Relaxed structures from a DFT study of an As vacancy near the interface of HfO2 on GaAs(110)

They can include metastable forms and reference structures, such as a clean host or a free molecule. Learned potentials proposed many of the starting structures, and made any amorphous part.

A periodic cell (As47Ga48H4Hf39O78, net moment 1 μB), relaxed in r2SCAN:
216
Lattice="11.3358 0 0 0 12.0234 0 -0.0142 0.5917 27.5038" pbc="T T T"
As 7.032 0.127 0.148
Ga 8.202 2.282 0.137
As 1.247 0.114 0.316
As 6.894 4.386 0.296
Ga 2.837 2.048 0.46
As 1.32 4.038 0.454
Ga 8.698 10.38 0.516
Ga 8.507 6.171 0.643
Ga 2.666 10.167 0.587
As 1.283 8.096 0.731
As 7.338 8.325 0.668
Ga 2.612 6.038 0.814
As 9.802 2.174 2.239
Ga 0.016 0.23 2.421
Ga 5.856 0.197 2.399
Ga 5.654 4.185 2.428
As 4.314 10.25 2.404
As 4.298 2.127 2.453
Ga 11.305 4.083 2.488
As 4.314 6.219 2.512
Ga 5.702 8.248 2.527
As 9.959 6.15 2.579
As 9.945 10.264 2.6
Ga 11.259 8.221 2.729
Ga 8.461 2.127 4.336
As 1.437 0.214 4.447
As 1.486 4.156 4.427
As 7.077 4.156 4.432
Ga 2.896 10.259 4.442
Ga 2.939 2.147 4.484
Ga 2.862 6.201 4.506
Ga 8.459 6.171 4.507
As 7.103 8.215 4.52
As 1.476 8.228 4.588
Ga 8.477 10.266 4.562
As 7.009 0.18 4.669
As 9.972 2.173 6.304
Ga 0.045 4.212 6.403
Ga 5.662 4.161 6.438
Ga 0.043 0.155 6.482
As 4.276 2.158 6.53
As 4.285 6.187 6.503
As 9.925 6.19 6.464
Ga 5.676 8.209 6.507
As 4.271 10.218 6.487
As 9.92 10.212 6.538
Ga -0.003 8.203 6.552
Ga 5.705 0.17 6.98
Ga 8.752 2.484 8.353
As 1.434 4.211 8.404
Ga 2.821 2.211 8.485
As 7.062 4.199 8.459
Ga 2.87 6.19 8.509
Ga 8.527 6.221 8.475
As 1.422 8.156 8.524
As 7.115 8.241 8.489
Ga 2.814 10.157 8.455
As 1.438 12.199 8.497
Ga 8.484 10.315 8.556
Ga 5.727 12.147 9.784
As 4.279 2.1 10.43
As 10.01 2.183 10.384
Ga 0.077 4.22 10.403
As 4.232 10.224 10.422
Ga 5.605 4.149 10.467
As 4.267 6.197 10.529
As 9.925 6.172 10.479
Ga 5.648 8.227 10.453
As 10.014 10.138 10.511
Ga 0.054 12.162 10.534
Ga 0.066 8.124 10.554
As 7.196 12.148 11.943
Ga 8.428 2.215 12.23
As 1.553 4.145 12.349
As 7.03 4.181 12.437
Ga 8.373 6.212 12.374
Ga 2.952 2.089 12.547
As 7.027 8.234 12.456
Ga 2.781 10.22 12.471
Ga 8.558 10.155 12.465
As 1.489 8.116 12.575
As 1.38 12.221 12.635
Ga 2.983 6.133 12.662
Ga 5.716 12.071 13.835
Ga 11.319 4.461 14.148
As 9.978 2.303 14.168
As 9.684 6.226 14.405
Ga 11.182 8.195 14.403
As 4.185 10.23 14.395
As 4.39 2.027 14.52
Ga 5.699 4.152 14.523
Ga 5.66 8.237 14.51
Ga 11.12 12.22 14.619
As 9.788 10.187 14.662
As 4.307 6.171 14.766
H 8.956 2.363 15.284
O 1.138 5.017 15.448
O 6.601 11.716 15.486
H 6.603 8.468 15.733
O 7.027 4.127 15.953
O 0.402 8.017 16.306
O 0.077 0.741 16.505
Hf 4.355 11.968 16.569
Hf 8.333 5.623 16.733
Hf 1.558 6.252 16.817
O 8.665 7.897 17.207
O 9.07 3.828 17.301
Hf 10.242 9.076 17.317
Hf 7.231 11.61 17.312
O 3.077 1.218 17.445
O 5.861 1.196 17.404
O 6.533 6.305 17.428
O 2.733 10.779 17.455
Hf 10.387 2.338 17.645
Hf 6.924 2.871 17.609
O 3.237 7.506 17.618
O 8.531 1.317 17.694
O 2.887 4.932 17.716
O 5.376 10.527 17.683
O 5.09 3.785 17.843
O 8.974 10.664 17.798
Hf 4.637 5.959 18.001
O 0.237 5.552 18.058
Hf 1.291 12.205 18.051
O 1.077 2.478 18.208
Hf 3.206 3.036 18.385
Hf 3.711 9.321 18.444
O 0.079 10.43 18.647
O 8.716 5.96 18.744
Hf 7.424 7.583 18.925
O 10.805 0.942 19.133
O 10.628 7.958 19.052
O 5.282 7.774 19.22
O 7.224 11.8 19.453
Hf 10.546 5.953 19.648
Hf 9.293 11.717 19.583
O 7.154 3.233 19.651
O 10.415 3.473 19.678
O 2.159 9.095 19.846
O 7.7 9.29 19.881
O 1.933 0.683 19.978
O 4.346 2.153 20.035
O 4.917 5.242 19.976
O 2.251 3.757 20.059
O 4.225 10.378 20.182
Hf 0.715 2.419 20.437
Hf 0.163 9.181 20.359
Hf 6.286 10.498 20.641
O 7.25 6.835 20.825
Hf 8.772 3.405 20.928
O 8.912 1.262 20.971
Hf 5.53 3.466 20.965
O 0.669 6.392 21.048
O 10.122 10.619 21.065
Hf 3.491 0.604 21.237
O 9.407 5.296 21.233
Hf 5.258 6.809 21.256
O 3.285 7.076 21.446
Hf 2.261 5.172 21.564
O 5.422 12.114 21.611
O 10.047 8.05 21.68
Hf 3.124 9.174 21.721
O 5.285 8.839 21.874
O 0.154 1.287 22.085
O 0.883 3.704 22.118
O 7.213 4.347 22.117
O 4.106 4.287 22.246
O 1.14 8.93 22.221
O 7.543 10.877 22.333
O 2.887 1.877 22.581
Hf 8.176 6.27 22.58
O 3.059 11.066 22.555
O 5.929 2.323 22.709
Hf 9.196 9.585 22.732
Hf 9.656 0.897 22.86
O 9.314 2.994 22.855
Hf 0.2 7.26 23.065
O 5.866 6.513 23.18
O 7.737 8.28 23.332
O 1.776 5.897 23.388
Hf 6.255 12.28 23.403
O 9.99 6.063 23.623
Hf 0.936 2.424 23.749
O 10.035 11.147 23.795
Hf 5.795 8.654 23.913
O 3.526 8.835 23.944
Hf 4.218 3.049 23.962
Hf 7.595 3.187 24.016
O 7.905 1.141 24.063
O 10.25 8.61 24.183
O 5.54 10.609 24.302
O 4.583 0.959 24.489
O 7.808 5.331 24.483
O 10.704 1.455 24.615
Hf 3.408 11.384 24.553
O 1.714 12.446 24.664
O 2.42 3.22 24.84
O 4 5.051 24.794
O 0.175 4.23 24.904
O 5.914 3.537 25.019
Hf 5.814 5.689 25.201
O 0.879 7.287 25.173
Hf 2.026 5.259 25.298
O 0.954 9.883 25.336
Hf 9.807 5.096 25.385
Hf 11.297 11.681 25.402
O 5.679 7.628 25.566
Hf 2.549 8.547 25.674
O 8.803 3.378 25.799
Hf 10.726 8.588 26.09
O 3.414 10.326 26.317
O 3.101 6.776 26.435
O 9.737 6.793 26.573
O 10.003 10.445 26.611
H 3.881 2.632 26.813
H 6.426 8.888 26.973

A periodic cell (As47Ga48H4Hf39O78, charge -4, net moment 1 μB), relaxed in r2SCAN:
216
Lattice="11.3358 0 0 0 12.0234 0 -0.0142 0.5917 27.5038" pbc="T T T"
Ga 8.253 2.279 0.123
As 1.272 0.122 0.3
As 6.925 4.385 0.29
Ga 2.851 2.073 0.442
As 1.333 4.064 0.423
Ga 8.747 10.393 0.472
Ga 8.537 6.189 0.607
As 7.37 8.345 0.643
Ga 2.702 10.186 0.598
Ga 2.65 6.04 0.81
As 1.316 8.115 0.764
Ga 5.89 0.201 2.167
As 9.831 2.197 2.186
Ga 0.041 0.249 2.412
As 4.321 2.132 2.411
Ga 5.699 4.184 2.447
As 4.342 10.258 2.389
Ga 11.311 4.114 2.459
As 4.344 6.216 2.511
Ga 5.732 8.253 2.516
As 9.945 6.165 2.569
As 9.967 10.277 2.573
Ga 11.258 8.224 2.74
As 7.097 0.209 4.296
As 1.448 0.225 4.431
Ga 2.907 2.193 4.44
Ga 8.606 2.164 4.368
As 1.441 4.171 4.417
Ga 2.882 10.253 4.438
As 7.091 4.136 4.459
Ga 8.473 6.15 4.542
Ga 2.866 6.186 4.508
As 7.113 8.209 4.521
Ga 8.499 10.251 4.546
As 1.485 8.209 4.578
Ga 5.751 0.3 6.351
Ga 11.31 0.271 6.44
Ga 11.275 4.058 6.404
As 4.288 10.28 6.445
As 9.766 2.141 6.506
As 4.248 2.228 6.455
As 9.922 6.144 6.508
As 4.288 6.204 6.506
Ga 0.007 8.161 6.547
Ga 5.669 8.245 6.52
As 9.999 10.189 6.491
Ga 5.726 4.198 6.559
As 1.417 4.177 8.388
Ga 7.015 12.031 8.354
As 1.386 0.19 8.494
Ga 2.834 2.169 8.481
As 7.182 3.937 8.479
Ga 8.386 6.066 8.473
Ga 2.84 6.177 8.508
As 1.451 8.19 8.529
As 7.142 8.223 8.487
Ga 2.835 10.243 8.459
Ga 8.622 10.261 8.534
As 9.829 2.14 10.149
Ga 5.68 0.257 10.331
Ga 11.304 4.069 10.361
Ga 5.651 4.211 10.351
As 9.916 6.133 10.436
Ga 5.633 8.264 10.431
As 4.204 2.21 10.528
As 4.252 6.225 10.54
Ga 0.047 8.1 10.549
As 10.063 10.144 10.546
As 4.201 10.264 10.497
Ga 11.315 0.27 10.568
Ga 8.572 2.278 12.184
As 7.281 12.212 12.25
As 1.475 4.17 12.335
Ga 8.374 6.196 12.335
As 7.035 4.166 12.41
As 7.02 8.228 12.447
Ga 8.555 10.136 12.464
Ga 2.729 10.193 12.493
Ga 2.882 2.154 12.599
As 1.451 8.092 12.605
Ga 2.958 6.123 12.661
As 1.375 12.224 12.659
Ga 5.673 12.102 13.939
As 10.021 2.333 14.246
Ga 11.301 4.501 14.16
As 9.639 6.244 14.422
Ga 11.158 8.193 14.42
As 4.151 10.219 14.422
Ga 5.718 4.146 14.486
Ga 5.661 8.242 14.502
As 4.338 2.066 14.587
Ga 11.138 12.21 14.609
As 9.778 10.19 14.695
As 4.321 6.164 14.774
H 8.948 2.352 15.317
O 1.153 5.071 15.43
O 6.467 11.674 15.627
H 6.595 8.474 15.736
O 7.029 4.123 15.96
O 0.398 8.019 16.336
O 0.079 0.685 16.527
Hf 4.367 11.926 16.605
Hf 8.324 5.607 16.725
Hf 1.552 6.268 16.826
O 8.647 7.925 17.224
O 9.07 3.824 17.317
Hf 10.23 9.088 17.318
O 6.527 6.306 17.423
Hf 7.219 11.616 17.406
O 3.078 1.184 17.478
O 5.85 1.202 17.486
O 2.728 10.749 17.483
Hf 10.388 2.318 17.602
Hf 6.921 2.872 17.615
O 3.222 7.502 17.632
O 8.519 1.318 17.691
O 2.876 4.926 17.718
O 5.086 3.789 17.84
O 5.367 10.518 17.792
O 8.975 10.678 17.837
O 0.224 5.536 18.045
Hf 4.627 5.956 17.982
Hf 1.293 12.184 18.061
O 1.071 2.475 18.186
Hf 3.21 3.023 18.369
Hf 3.703 9.302 18.491
O 8.706 5.964 18.736
O 0.069 10.425 18.678
Hf 7.408 7.579 18.918
O 10.621 7.947 19.049
O 10.802 0.947 19.127
O 5.268 7.766 19.217
O 7.242 11.807 19.514
Hf 10.536 5.943 19.635
Hf 9.32 11.71 19.62
O 7.154 3.237 19.651
O 10.415 3.482 19.679
O 2.148 9.084 19.866
O 7.674 9.286 19.872
O 1.923 0.68 19.985
O 4.35 2.145 20.027
O 2.259 3.736 20.041
O 4.92 5.238 19.964
O 4.205 10.37 20.23
Hf 0.709 2.419 20.426
Hf 0.155 9.153 20.373
Hf 6.28 10.483 20.674
O 7.238 6.834 20.822
Hf 8.775 3.413 20.926
O 8.923 1.268 20.971
Hf 5.525 3.461 20.963
O 0.67 6.398 21.011
O 10.128 10.604 21.092
Hf 3.482 0.602 21.241
O 9.394 5.305 21.222
Hf 5.251 6.79 21.268
O 3.282 7.074 21.426
Hf 2.257 5.174 21.531
O 5.407 12.106 21.633
O 10.028 8.04 21.682
Hf 3.12 9.171 21.767
O 5.289 8.823 21.879
O 0.15 1.291 22.076
O 0.871 3.71 22.086
O 7.21 4.352 22.114
O 4.109 4.303 22.228
O 1.134 8.911 22.222
O 7.53 10.868 22.348
O 2.885 1.903 22.552
Hf 8.166 6.288 22.584
O 3.01 11.079 22.552
O 5.916 2.326 22.696
O 9.316 3.005 22.843
Hf 9.201 9.564 22.778
Hf 9.654 0.901 22.868
Hf 0.201 7.249 23.072
O 5.857 6.509 23.185
O 1.79 5.873 23.343
O 7.72 8.279 23.345
Hf 6.236 12.279 23.427
O 9.979 6.053 23.6
Hf 0.928 2.442 23.744
O 10.004 11.163 23.807
Hf 5.744 8.651 23.939
O 3.523 8.847 23.944
O 7.897 1.156 24.039
Hf 4.217 3.052 23.954
Hf 7.606 3.202 24.016
O 10.298 8.612 24.172
O 5.529 10.608 24.31
O 4.549 0.953 24.467
O 7.8 5.348 24.482
O 10.694 1.471 24.599
Hf 3.343 11.374 24.56
O 1.725 12.538 24.654
O 2.42 3.242 24.81
O 4.016 5.05 24.78
O 0.177 4.229 24.88
O 5.919 3.524 25.011
O 0.865 7.201 25.12
Hf 5.822 5.681 25.227
O 1.026 9.982 25.199
Hf 2.033 5.284 25.276
Hf 9.823 5.118 25.377
Hf 11.306 11.691 25.397
O 5.697 7.615 25.585
O 8.82 3.394 25.76
Hf 2.504 8.571 25.776
Hf 10.869 8.589 26.121
O 3.45 10.357 26.327
O 3.108 6.76 26.417
O 9.782 6.784 26.571
O 10.077 10.482 26.611
H 3.871 2.655 26.766
H 6.442 8.939 26.962
As 7.078 0.716 27.454

A periodic cell (As47Ga48H4Hf39O78, charge -4, net moment 1 μB), relaxed in r2SCAN:
216
Lattice="11.3358 0 0 0 12.0234 0 -0.0142 0.5917 27.5038" pbc="T T T"
Ga 8.509 2.391 0.175
As 1.243 0.124 0.308
As 6.908 4.376 0.267
As 1.306 4.069 0.437
Ga 2.832 2.078 0.45
Ga 8.705 10.44 0.504
Ga 8.476 6.2 0.608
Ga 2.672 10.175 0.591
As 1.299 8.093 0.71
As 7.342 8.382 0.659
Ga 2.645 6.035 0.821
Ga 5.923 0.238 2.135
As 4.313 2.137 2.414
As 9.863 2.168 2.375
Ga 5.674 4.194 2.422
As 4.333 10.289 2.369
Ga 0.052 0.226 2.461
Ga 11.313 4.102 2.51
As 4.337 6.247 2.525
Ga 5.723 8.285 2.539
As 9.92 6.144 2.553
As 9.971 10.261 2.566
Ga 11.237 8.197 2.707
As 7.087 0.17 4.292
Ga 8.529 2.156 4.442
As 1.494 4.199 4.43
As 7.085 4.16 4.444
Ga 2.858 10.229 4.411
As 1.465 0.221 4.458
Ga 2.938 2.178 4.472
Ga 2.861 6.234 4.529
Ga 8.462 6.193 4.537
As 7.108 8.242 4.538
As 1.414 8.232 4.588
Ga 8.57 10.26 4.59
Ga 5.734 12.092 6.332
As 9.994 2.229 6.412
Ga 0.031 4.24 6.415
As 4.23 10.16 6.414
As 4.308 2.121 6.487
Ga 5.683 4.151 6.488
As 4.289 6.183 6.516
As 9.92 6.245 6.502
Ga 11.307 12.157 6.452
Ga 5.716 8.194 6.595
Ga 11.222 8.362 6.564
As 9.742 10.316 6.718
Ga 7.051 0.256 8.309
Ga 8.579 2.11 8.416
As 1.47 4.19 8.405
Ga 2.853 2.139 8.481
As 7.144 4.176 8.463
Ga 2.845 6.214 8.514
Ga 8.396 6.327 8.471
As 1.406 8.203 8.517
As 7.204 8.479 8.489
Ga 2.829 10.214 8.459
As 1.393 12.2 8.501
Ga 5.736 12.055 10.308
As 10.037 2.206 10.399
Ga 5.627 4.14 10.409
Ga 0.055 4.228 10.384
As 9.923 6.211 10.435
Ga 5.688 8.205 10.366
As 9.869 10.181 10.361
As 4.28 2.084 10.486
As 4.271 6.188 10.538
Ga 11.322 8.248 10.541
As 4.177 10.158 10.51
Ga 11.321 12.117 10.568
Ga 8.49 2.246 12.254
As 1.532 4.166 12.349
Ga 8.384 6.222 12.339
As 7.293 12.145 12.252
As 7.038 4.183 12.426
As 7.027 8.241 12.443
Ga 8.654 10.101 12.433
Ga 2.728 10.166 12.502
Ga 2.929 2.116 12.559
As 1.437 8.085 12.578
As 1.392 12.214 12.649
Ga 2.977 6.136 12.658
Ga 5.672 12.086 13.931
As 10.021 2.298 14.235
Ga 11.317 4.464 14.154
As 9.664 6.217 14.418
Ga 11.18 8.174 14.418
As 4.151 10.209 14.429
Ga 5.704 4.146 14.497
Ga 5.685 8.245 14.502
As 4.343 2.056 14.579
Ga 11.166 12.185 14.602
As 9.811 10.168 14.717
As 4.322 6.174 14.785
H 8.99 2.325 15.348
O 1.139 5 15.464
O 6.469 11.662 15.619
H 6.598 8.479 15.754
O 7.035 4.119 15.952
O 0.412 7.991 16.345
O 0.093 0.703 16.523
Hf 4.372 11.922 16.599
Hf 8.337 5.598 16.723
Hf 1.56 6.243 16.817
O 8.667 7.891 17.219
O 9.08 3.813 17.307
Hf 10.239 9.072 17.308
O 6.541 6.294 17.425
Hf 7.226 11.602 17.393
O 3.085 1.181 17.476
O 5.858 1.191 17.475
O 2.727 10.744 17.477
Hf 10.399 2.311 17.598
Hf 6.922 2.861 17.601
O 3.226 7.491 17.629
O 8.534 1.302 17.688
O 2.889 4.919 17.717
O 5.09 3.777 17.833
O 5.37 10.512 17.796
O 8.975 10.655 17.823
Hf 4.636 5.952 17.971
O 0.251 5.54 18.073
Hf 1.301 12.183 18.058
O 1.084 2.476 18.193
Hf 3.207 3.022 18.372
Hf 3.701 9.292 18.474
O 8.714 5.938 18.745
O 0.065 10.423 18.68
Hf 7.421 7.561 18.921
O 10.816 0.945 19.121
O 10.614 7.941 19.064
O 5.279 7.769 19.209
O 7.249 11.793 19.496
O 7.145 3.218 19.633
Hf 10.543 5.941 19.647
Hf 9.329 11.703 19.592
O 10.428 3.482 19.671
O 2.14 9.064 19.856
O 7.686 9.275 19.863
O 1.927 0.674 19.985
O 4.334 2.142 20.022
O 4.929 5.241 19.951
O 2.256 3.755 20.051
O 4.186 10.356 20.215
Hf 0.716 2.422 20.427
Hf 0.154 9.148 20.376
Hf 6.268 10.465 20.633
O 7.247 6.835 20.83
O 8.928 1.255 20.936
Hf 8.776 3.411 20.892
Hf 5.519 3.463 20.94
O 0.661 6.405 21.044
O 10.123 10.607 21.086
Hf 3.48 0.601 21.241
O 9.409 5.298 21.24
Hf 5.256 6.786 21.262
O 3.28 7.068 21.431
Hf 2.246 5.177 21.56
O 5.407 12.088 21.594
O 10.024 8.039 21.696
Hf 3.113 9.16 21.741
O 5.282 8.822 21.866
O 0.16 1.286 22.068
O 0.866 3.711 22.1
O 7.202 4.351 22.08
O 4.101 4.312 22.219
O 1.13 8.916 22.229
O 7.513 10.839 22.323
O 2.867 1.893 22.554
Hf 8.181 6.278 22.6
O 3.033 11.064 22.559
O 5.869 2.312 22.653
Hf 9.186 9.581 22.748
Hf 9.655 0.896 22.836
O 9.316 2.981 22.785
Hf 0.176 7.242 23.092
O 5.842 6.522 23.175
O 1.764 5.888 23.385
O 7.735 8.274 23.351
Hf 6.226 12.27 23.389
Hf 0.918 2.435 23.744
O 9.98 6.059 23.657
O 10.008 11.152 23.794
Hf 4.21 3.061 23.938
Hf 5.782 8.634 23.915
O 3.521 8.813 23.934
O 7.886 1.141 23.963
Hf 7.586 3.204 23.951
O 10.267 8.625 24.182
O 5.516 10.599 24.285
O 4.558 0.957 24.462
O 7.762 5.361 24.471
O 10.693 1.448 24.589
Hf 3.376 11.385 24.558
O 1.708 12.478 24.649
O 2.413 3.222 24.816
O 3.998 5.043 24.788
O 0.172 4.215 24.894
O 5.905 3.522 24.973
O 0.886 7.294 25.169
Hf 2.025 5.253 25.308
Hf 5.817 5.669 25.252
O 0.987 9.913 25.296
Hf 9.786 5.021 25.447
Hf 11.297 11.678 25.402
O 8.805 3.32 25.552
O 5.68 7.622 25.568
Hf 2.549 8.546 25.687
Hf 10.725 8.578 26.102
O 3.432 10.325 26.306
O 3.115 6.771 26.418
O 9.684 6.86 26.538
O 10.029 10.442 26.591
H 3.856 2.656 26.778
H 6.41 8.981 26.979
As 7.172 0.852 27.459

A periodic cell (As47Ga48H4Hf39O78, charge -4, net moment 1 μB), relaxed in r2SCAN:
216
Lattice="11.3358 0 0 0 12.0234 0 -0.0142 0.5917 27.5038" pbc="T T T"
Ga 8.246 2.281 0.151
As 1.245 0.12 0.303
As 6.897 4.387 0.29
As 1.297 4.072 0.42
Ga 2.834 2.074 0.458
Ga 8.694 10.415 0.514
Ga 8.483 6.199 0.642
Ga 2.675 10.178 0.606
As 1.284 8.103 0.715
As 7.327 8.361 0.665
Ga 2.623 6.046 0.818
As 9.808 2.201 2.206
Ga 5.895 0.21 2.274
Ga 0.016 0.246 2.431
As 4.285 2.131 2.434
As 4.306 10.278 2.404
Ga 11.284 4.124 2.491
Ga 5.645 4.191 2.459
As 4.302 6.233 2.526
As 9.916 6.178 2.579
Ga 5.689 8.274 2.554
As 9.932 10.285 2.591
Ga 11.239 8.238 2.737
Ga 8.491 2.123 4.346
As 1.424 0.227 4.444
As 1.434 4.177 4.432
As 6.974 0.211 4.496
Ga 2.906 2.18 4.493
As 7.053 4.149 4.458
Ga 2.817 6.218 4.538
Ga 8.418 6.179 4.548
As 7.073 8.24 4.549
Ga 2.896 10.275 4.499
As 1.435 8.253 4.602
Ga 8.454 10.307 4.583
As 9.863 2.178 6.376
Ga 11.286 4.162 6.423
Ga 11.293 0.197 6.459
As 4.248 2.171 6.502
Ga 5.632 4.18 6.527
As 4.26 6.223 6.514
As 9.88 6.191 6.502
As 4.313 10.344 6.497
Ga 5.627 8.279 6.573
Ga 11.233 8.254 6.572
As 9.816 10.263 6.612
Ga 5.941 0.339 6.991
Ga 8.132 1.562 8.229
As 1.395 4.184 8.408
Ga 2.818 2.18 8.495
As 7.124 4.035 8.453
Ga 2.806 6.184 8.513
Ga 8.366 6.17 8.476
As 1.392 8.184 8.517
As 7.122 8.312 8.504
Ga 2.815 10.197 8.457
As 1.378 12.201 8.495
Ga 8.208 10.725 8.667
Ga 5.936 12.005 9.71
As 9.868 2.146 10.233
As 4.31 2.013 10.434
Ga 5.585 4.099 10.37
Ga 11.295 4.127 10.372
As 9.882 6.151 10.446
Ga 5.593 8.222 10.413
As 4.246 6.162 10.53
Ga -0.001 8.134 10.539
As 9.971 10.144 10.509
As 4.198 10.229 10.467
Ga 11.3 12.208 10.551
As 7.214 12.136 12.064
Ga 8.475 2.193 12.198
As 1.488 4.115 12.329
Ga 8.337 6.189 12.341
As 7.011 4.143 12.406
As 6.995 8.221 12.45
Ga 2.947 2.093 12.498
Ga 8.554 10.139 12.473
Ga 2.744 10.169 12.451
Ga 2.941 6.089 12.641
As 1.448 8.07 12.581
As 1.387 12.205 12.624
Ga 5.684 12.057 13.853
Ga 11.294 4.44 14.147
As 9.987 2.279 14.223
As 9.646 6.209 14.41
Ga 11.169 8.16 14.4
As 4.136 10.208 14.417
As 4.35 2.02 14.546
Ga 5.703 4.119 14.486
Ga 5.649 8.229 14.507
Ga 11.166 12.188 14.575
As 9.81 10.168 14.709
As 4.301 6.143 14.788
H 8.926 2.283 15.309
O 1.098 4.974 15.481
O 6.515 11.674 15.562
H 6.561 8.462 15.762
O 7.042 4.11 15.965
O 0.422 7.979 16.332
O 0.117 0.702 16.516
Hf 4.39 11.946 16.547
Hf 8.348 5.586 16.71
Hf 1.588 6.238 16.789
O 8.68 7.919 17.217
O 9.105 3.81 17.306
Hf 10.263 9.083 17.287
Hf 7.237 11.591 17.349
O 5.896 1.191 17.445
O 6.563 6.298 17.435
O 3.119 1.192 17.477
O 2.751 10.76 17.464
Hf 10.426 2.306 17.569
Hf 6.954 2.861 17.612
O 3.258 7.503 17.629
O 8.569 1.296 17.71
O 2.919 4.915 17.705
O 5.399 10.516 17.75
O 8.988 10.656 17.832
O 5.124 3.775 17.86
Hf 4.656 5.958 17.966
Hf 1.329 12.196 18.048
O 0.316 5.561 18.1
O 1.107 2.485 18.191
Hf 3.241 3.028 18.374
Hf 3.734 9.315 18.449
O 8.753 5.955 18.729
O 0.098 10.439 18.657
Hf 7.456 7.574 18.904
O 10.84 0.964 19.122
O 10.644 7.96 19.059
O 5.304 7.77 19.217
O 7.256 11.808 19.483
Hf 10.573 5.956 19.643
Hf 9.333 11.739 19.57
O 7.182 3.237 19.657
O 10.451 3.504 19.693
O 2.174 9.089 19.852
O 7.694 9.276 19.889
O 1.954 0.686 19.985
O 4.375 2.148 20.045
O 4.935 5.241 19.974
O 2.288 3.755 20.053
O 4.227 10.381 20.2
Hf 0.737 2.434 20.413
Hf 0.177 9.184 20.352
Hf 6.3 10.496 20.639
O 7.274 6.827 20.816
Hf 8.806 3.42 20.92
O 8.943 1.278 20.962
Hf 5.554 3.472 20.963
O 0.689 6.397 21.058
O 10.137 10.632 21.065
Hf 3.508 0.606 21.24
O 9.425 5.313 21.238
Hf 5.284 6.815 21.237
O 3.307 7.08 21.441
Hf 2.286 5.178 21.558
O 5.434 12.106 21.626
O 10.064 8.061 21.681
Hf 3.14 9.176 21.725
O 5.302 8.842 21.87
O 0.182 1.298 22.069
O 0.909 3.714 22.105
O 7.24 4.348 22.122
O 4.126 4.289 22.248
O 1.156 8.936 22.22
O 7.556 10.876 22.335
O 2.909 1.882 22.58
Hf 8.191 6.28 22.58
O 3.064 11.068 22.558
O 5.942 2.322 22.7
Hf 9.215 9.593 22.733
Hf 9.688 0.901 22.846
O 9.352 3.003 22.842
Hf 0.221 7.266 23.067
O 5.886 6.519 23.165
O 7.754 8.289 23.331
O 1.806 5.905 23.383
Hf 6.275 12.284 23.411
O 10.008 6.074 23.623
Hf 0.956 2.437 23.736
O 10.05 11.158 23.788
Hf 5.804 8.647 23.91
O 3.542 8.833 23.944
O 7.937 1.151 24.029
Hf 4.246 3.053 23.963
Hf 7.64 3.197 24.017
O 10.275 8.621 24.177
O 5.554 10.606 24.292
O 4.599 0.962 24.485
O 7.828 5.35 24.483
O 10.727 1.462 24.599
Hf 3.418 11.387 24.556
O 1.736 12.463 24.652
O 2.438 3.234 24.817
O 4.034 5.046 24.806
O 0.197 4.238 24.877
O 5.949 3.533 25.004
Hf 5.849 5.682 25.227
O 0.896 7.293 25.161
Hf 2.053 5.268 25.303
O 0.976 9.902 25.31
Hf 9.84 5.112 25.393
Hf 11.321 11.693 25.413
O 5.708 7.624 25.56
Hf 2.555 8.558 25.69
O 8.841 3.396 25.762
Hf 10.737 8.601 26.098
O 3.434 10.335 26.307
O 3.125 6.788 26.419
O 9.74 6.822 26.558
O 10.025 10.452 26.59
H 3.853 2.658 26.777
H 6.406 8.964 26.978
As 7.047 0.736 27.486
